Relaxed structures from a DFT study of acetic acid adsorbed on AlN(10-10), with one OH on each top Al and one H on each top N

They can include metastable forms and reference structures, such as a clean host or a free molecule. Learned potentials proposed many of the starting structures, and made any amorphous part.

A slab (Al48C2H28N48O14), relaxed in r2SCAN+rVV10 with the first 66 atoms held:
140
Lattice="10.556 0 0 -4.6852 8.7729 0 0 0 34" pbc="T T F"
H 3.759 1.331 5
H 6.495 2.793 5.001
H -1.322 4.256 5
H 1.415 5.717 5.001
H 4.154 7.18 5
H -3.665 8.642 5.001
O 1.744 0.235 5.521
O 4.482 1.697 5.521
O 7.219 3.159 5.521
O -0.599 4.622 5.521
O 2.139 6.083 5.521
O 4.877 7.546 5.521
H 8.129 1.276 6.295
H 0.311 2.738 6.295
H 3.049 4.2 6.295
H 5.787 5.662 6.295
H -2.032 7.125 6.295
H 0.706 8.587 6.295
Al 1.382 0.71 7.15
N 8.305 0.917 7.241
Al 4.12 2.172 7.15
N 0.487 2.38 7.241
Al 6.857 3.634 7.15
N 3.225 3.842 7.241
Al -0.961 5.096 7.15
N 5.963 5.304 7.241
Al 1.777 6.558 7.15
N -1.856 6.766 7.241
Al 4.515 8.021 7.15
N 0.882 8.228 7.241
Al 6.636 0.75 8.088
N 3.014 0.944 8.072
Al -1.182 2.212 8.088
N 5.751 2.406 8.072
Al 1.556 3.675 8.088
N 8.489 3.868 8.072
Al 4.293 5.137 8.088
N 0.671 5.33 8.072
Al -3.525 6.599 8.088
N 3.409 6.792 8.072
Al -0.787 8.061 8.088
N -4.409 8.254 8.072
N 6.924 0.212 9.869
Al 2.738 1.462 9.861
N -0.894 1.675 9.868
Al 5.475 2.924 9.861
N 1.844 3.137 9.868
Al -2.343 4.386 9.861
N 4.582 4.599 9.869
Al 0.395 5.848 9.861
N -3.237 6.061 9.869
Al 3.133 7.31 9.861
N -0.499 7.523 9.869
Al -4.685 8.772 9.861
Al 5.278 0.001 10.768
N 1.645 0.212 10.762
Al 8.015 1.463 10.768
N 4.383 1.675 10.762
Al 0.197 2.925 10.768
N 7.121 3.137 10.762
Al 2.935 4.387 10.768
N -0.697 4.599 10.762
Al 5.673 5.849 10.768
N 2.041 6.061 10.762
Al -2.145 7.311 10.768
N 4.778 7.523 10.762
Al 1.367 0.731 12.552
N 8.297 0.946 12.559
Al 4.106 2.195 12.55
N 0.47 2.404 12.56
Al 6.846 3.657 12.554
N 3.212 3.868 12.552
Al -0.977 5.116 12.554
N 5.955 5.333 12.561
Al 1.763 6.58 12.55
N -1.871 6.79 12.559
Al 4.502 8.042 12.553
N 0.87 8.254 12.553
N 3.015 0.942 13.447
N 5.753 2.405 13.448
N 0.67 5.328 13.449
N 3.408 6.792 13.447
Al 6.647 0.733 13.45
Al -1.172 2.192 13.473
Al 1.566 3.656 13.451
N -2.067 3.869 13.466
Al 4.303 5.118 13.451
Al -3.512 6.58 13.472
Al -0.776 8.041 13.45
N -4.409 8.254 13.456
Al 10.542 0.018 15.237
N 6.92 0.218 15.231
Al 2.725 1.485 15.224
Al 5.465 2.94 15.229
N 1.845 3.14 15.231
Al 8.202 4.403 15.25
N 4.583 4.592 15.229
Al 0.386 5.865 15.227
Al 3.118 7.336 15.227
N -0.497 7.521 15.233
N 9.659 1.676 15.273
N -3.23 6.064 15.277
N 1.657 0.193 16.071
N 4.396 1.645 16.074
N 7.128 3.113 16.092
N -0.681 4.576 16.093
N 2.057 6.033 16.07
N 4.784 7.495 16.059
Al 0.604 8.752 16.146
Al 8.016 1.435 16.186
Al 0.223 2.903 16.178
Al 2.949 4.362 16.153
Al 5.664 5.823 16.163
Al -2.125 7.31 16.17
H 1.456 0.541 17.016
H 4.195 1.987 17.021
H 6.939 3.441 17.046
H 1.866 6.374 17.018
H 4.647 7.79 17.031
H -0.851 4.895 17.052
O 8.068 0.887 17.821
O 0.544 2.405 17.807
O 3.138 3.79 17.783
O 5.765 5.241 17.795
O -1.736 6.955 17.848
O 0.793 8.159 17.772
H -0.832 7.245 18.078
H 1.335 2.805 18.197
H 8.874 0.772 18.331
H 3.879 4.183 18.262
H 1.516 8.551 18.279
H 5.978 5.908 18.456
O 5.797 8.052 18.781
H -2.462 7.742 19.023
C -4.072 8.572 19.657
O -2.784 8.348 19.775
H -0.02 1.73 20.154
C 0.056 0.761 20.655
H 9.61 0.452 20.944
H 0.701 0.858 21.525

A slab (Al48C2H28N48O14), relaxed in r2SCAN+rVV10 with the first 66 atoms held:
140
Lattice="10.556 0 0 -4.6852 8.7729 0 0 0 34" pbc="T T F"
H 3.759 1.331 5
H 6.495 2.793 5.001
H -1.322 4.256 5
H 1.415 5.717 5.001
H 4.154 7.18 5
H -3.665 8.642 5.001
O 1.744 0.235 5.521
O 4.482 1.697 5.521
O 7.219 3.159 5.521
O -0.599 4.622 5.521
O 2.139 6.083 5.521
O 4.877 7.546 5.521
H 8.129 1.276 6.295
H 0.311 2.738 6.295
H 3.049 4.2 6.295
H 5.787 5.662 6.295
H -2.032 7.125 6.295
H 0.706 8.587 6.295
Al 1.382 0.71 7.15
N 8.305 0.917 7.241
Al 4.12 2.172 7.15
N 0.487 2.38 7.241
Al 6.857 3.634 7.15
N 3.225 3.842 7.241
Al -0.961 5.096 7.15
N 5.963 5.304 7.241
Al 1.777 6.558 7.15
N -1.856 6.766 7.241
Al 4.515 8.021 7.15
N 0.882 8.228 7.241
Al 6.636 0.75 8.088
N 3.014 0.944 8.072
Al -1.182 2.212 8.088
N 5.751 2.406 8.072
Al 1.556 3.675 8.088
N 8.489 3.868 8.072
Al 4.293 5.137 8.088
N 0.671 5.33 8.072
Al -3.525 6.599 8.088
N 3.409 6.792 8.072
Al -0.787 8.061 8.088
N -4.409 8.254 8.072
N 6.924 0.212 9.869
Al 2.738 1.462 9.861
N -0.894 1.675 9.868
Al 5.475 2.924 9.861
N 1.844 3.137 9.868
Al -2.343 4.386 9.861
N 4.582 4.599 9.869
Al 0.395 5.848 9.861
N -3.237 6.061 9.869
Al 3.133 7.31 9.861
N -0.499 7.523 9.869
Al -4.685 8.772 9.861
Al 5.278 0.001 10.768
N 1.645 0.212 10.762
Al 8.015 1.463 10.768
N 4.383 1.675 10.762
Al 0.197 2.925 10.768
N 7.121 3.137 10.762
Al 2.935 4.387 10.768
N -0.697 4.599 10.762
Al 5.673 5.849 10.768
N 2.041 6.061 10.762
Al -2.145 7.311 10.768
N 4.778 7.523 10.762
Al 1.367 0.732 12.55
N 8.29 0.941 12.559
Al 4.107 2.194 12.553
N 0.475 2.405 12.553
Al 6.842 3.655 12.552
N 3.216 3.87 12.559
Al -0.974 5.119 12.55
N 5.945 5.329 12.56
Al 1.766 6.581 12.554
N -1.868 6.792 12.552
Al 4.499 8.04 12.554
N 0.875 8.257 12.561
N 3.013 0.943 13.447
N -2.065 3.867 13.447
N 0.673 5.33 13.448
N 6.146 8.253 13.449
Al 6.649 0.731 13.472
Al -1.171 2.193 13.45
N 5.752 2.405 13.456
Al 1.567 3.657 13.45
Al 4.304 5.117 13.473
Al -3.514 6.58 13.451
N 3.409 6.793 13.466
Al -0.777 8.042 13.451
Al -0.009 0.017 15.227
Al 2.722 1.488 15.227
N -0.892 1.672 15.233
Al 5.462 2.943 15.236
N 1.84 3.143 15.231
Al -2.355 4.41 15.224
Al 0.386 5.865 15.229
N -3.234 6.065 15.23
N -0.496 7.516 15.229
N 6.931 0.216 15.277
N 4.579 4.601 15.274
Al 3.122 7.327 15.25
N 1.662 0.185 16.07
N 4.39 1.647 16.059
Al 0.209 2.903 16.146
N 7.133 3.118 16.07
N -0.684 4.57 16.074
N 2.048 6.037 16.093
N 4.795 7.501 16.093
Al 8.036 1.462 16.169
Al 2.936 4.358 16.187
Al 5.699 5.828 16.178
Al -2.13 7.287 16.153
Al 0.584 8.748 16.163
H 1.471 0.525 17.018
H 4.254 1.94 17.032
H 6.932 3.467 17.015
H -0.885 4.912 17.021
H 1.859 6.365 17.048
H 4.625 7.819 17.052
O 8.42 1.108 17.848
O 0.397 2.311 17.772
O 2.984 3.814 17.823
O 6.026 5.333 17.806
O -1.94 6.715 17.782
O 0.684 8.171 17.796
H 9.324 1.397 18.082
H 6.818 5.733 18.194
H 1.12 2.703 18.278
H 3.788 3.661 18.328
H -1.2 7.11 18.261
H 5.581 0.065 18.458
O 5.386 2.224 18.789
H 7.69 1.914 19.013
C 6.085 2.755 19.651
O 7.374 2.531 19.759
H 5.402 4.676 20.115
C 5.538 3.728 20.643
H 4.561 3.393 20.987
H 6.216 3.877 21.48

A slab (Al48C2H28N48O14), relaxed in r2SCAN+rVV10 with the first 66 atoms held:
140
Lattice="10.556 0 0 -4.6852 8.7729 0 0 0 34" pbc="T T F"
H 3.759 1.331 5
H 6.495 2.793 5.001
H -1.322 4.256 5
H 1.415 5.717 5.001
H 4.154 7.18 5
H -3.665 8.642 5.001
O 1.744 0.235 5.521
O 4.482 1.697 5.521
O 7.219 3.159 5.521
O -0.599 4.622 5.521
O 2.139 6.083 5.521
O 4.877 7.546 5.521
H 8.129 1.276 6.295
H 0.311 2.738 6.295
H 3.049 4.2 6.295
H 5.787 5.662 6.295
H -2.032 7.125 6.295
H 0.706 8.587 6.295
Al 1.382 0.71 7.15
N 8.305 0.917 7.241
Al 4.12 2.172 7.15
N 0.487 2.38 7.241
Al 6.857 3.634 7.15
N 3.225 3.842 7.241
Al -0.961 5.096 7.15
N 5.963 5.304 7.241
Al 1.777 6.558 7.15
N -1.856 6.766 7.241
Al 4.515 8.021 7.15
N 0.882 8.228 7.241
Al 6.636 0.75 8.088
N 3.014 0.944 8.072
Al -1.182 2.212 8.088
N 5.751 2.406 8.072
Al 1.556 3.675 8.088
N 8.489 3.868 8.072
Al 4.293 5.137 8.088
N 0.671 5.33 8.072
Al -3.525 6.599 8.088
N 3.409 6.792 8.072
Al -0.787 8.061 8.088
N -4.409 8.254 8.072
N 6.924 0.212 9.869
Al 2.738 1.462 9.861
N -0.894 1.675 9.868
Al 5.475 2.924 9.861
N 1.844 3.137 9.868
Al -2.343 4.386 9.861
N 4.582 4.599 9.869
Al 0.395 5.848 9.861
N -3.237 6.061 9.869
Al 3.133 7.31 9.861
N -0.499 7.523 9.869
Al -4.685 8.772 9.861
Al 5.278 0.001 10.768
N 1.645 0.212 10.762
Al 8.015 1.463 10.768
N 4.383 1.675 10.762
Al 0.197 2.925 10.768
N 7.121 3.137 10.762
Al 2.935 4.387 10.768
N -0.697 4.599 10.762
Al 5.673 5.849 10.768
N 2.041 6.061 10.762
Al -2.145 7.311 10.768
N 4.778 7.523 10.762
Al 1.368 0.732 12.553
N 8.292 0.943 12.556
Al 4.104 2.194 12.552
N 0.473 2.404 12.558
Al 6.843 3.655 12.552
N 3.213 3.87 12.559
Al -0.973 5.117 12.55
N 5.948 5.33 12.56
Al 1.766 6.581 12.554
N -1.865 6.792 12.554
Al 4.5 8.041 12.554
N 0.87 8.254 12.555
N -2.063 3.863 13.447
Al -3.511 6.583 13.447
Al 6.645 0.733 13.455
N 3.015 0.942 13.453
Al 9.384 2.188 13.462
N 5.749 2.409 13.453
Al 1.565 3.655 13.455
Al 4.303 5.117 13.467
N 0.672 5.331 13.451
N 3.411 6.792 13.461
Al -0.774 8.042 13.456
N 6.146 8.255 13.452
Al 10.545 0.018 15.236
N 6.917 0.217 15.235
Al 2.724 1.483 15.234
Al 5.462 2.942 15.235
N 1.843 3.137 15.236
Al -2.346 4.404 15.222
Al 0.386 5.867 15.231
N -3.223 6.063 15.226
Al 3.122 7.34 15.243
N -0.497 7.523 15.244
N 9.654 1.667 15.255
N 4.579 4.6 15.269
N 1.661 0.184 16.08
N 4.393 1.653 16.086
N 7.133 3.121 16.067
N -0.679 4.57 16.074
Al 5.706 5.832 16.141
N 2.054 6.042 16.085
N 4.797 7.492 16.086
Al 8.013 1.443 16.174
Al 0.209 2.895 16.172
Al 2.927 4.363 16.177
Al -2.132 7.292 16.153
Al 0.602 8.752 16.166
H 1.446 0.528 17.025
H 4.204 1.987 17.038
H 6.963 3.439 17.026
H -0.878 4.907 17.022
H 1.841 6.398 17.026
H 4.672 7.798 17.06
O 8.02 0.928 17.816
O 0.428 2.319 17.783
O 3.046 3.765 17.798
O 6.09 5.37 17.794
O -1.963 6.688 17.777
O 0.818 8.197 17.799
H 6.91 5.793 18.113
H 1.558 8.644 18.235
H 1.172 2.701 18.263
H 8.791 0.906 18.391
H -1.323 7.108 18.36
H 3.318 4.325 18.532
H 5.045 5.665 18.846
O 5.018 7.946 19.22
O 4.248 5.862 19.467
C 4.202 7.174 19.69
H 2.118 7.224 20.127
C 3.054 7.58 20.561
H 3.028 8.66 20.669
H 3.154 7.107 21.539
